First-principles data

Compound  Space group  Method  Result
Na2Ge3P3  C2/m  r2SCAN  electron mass parallel to the b-axis 0.46 m₀; effective electron mass at 14° to the [101] direction 0.60 m₀; effective electron mass at 11° to the [10−1] direction 1.8 m₀
CeK2S3  C2/m  r2SCAN+rVV10  average net Bader charge per K atom 0.80 e; average net Bader charge per Ce atom 1.98 e; average net Bader charge per S atom -1.19 e